DFT results

Within r2SCAN, SrPd9Ge2 (I41/amd) is found to have a mean Bader charge (Sr) of 1.46 e, a mean Bader charge (Pd) of -0.27 e and a mean Bader charge (Ge) of 0.47 e.